According to r2SCAN, the Σ49 (853)[-111] symmetric tilt grain boundary in fcc Ir has a shortest Ir-Ir distance of 2.51 Å.